Computed values

Compound & System & Method & Remark & Activation barrier (from the adsorbed state) [eV] & Transition-state energy (relative to the separated reactants) [eV] & Reverse barrier (from an intermediate) [eV] \\
\hline
α-PdCl2 (110) & ligand transfer Cl* + Hacac → acac* + HCl, which hands acac to a top Pd atom (originally bonded to 4 Cl), periodic surface cell, 1.55 nm² in area & r2SCAN+rVV10 & this method missed its lab check on barriers; a lower path may exist; the saddle may be that of another motion & 2.47 & 1.82 & 0.04 \\